## MoWZr2S8 in Pm, (001) biaxial strain, ε = +1%
PBE+D3(BJ) results
lattice parameter a: 5.917 Å
length of lattice vector b: 3.338 Å
cell length c: 11.88 Å
ρ: 5.169 g/cm3
mean NN distance: 2.450 Å
shortest Zr–neighbor distance in the first coordination shell: 2.523 Å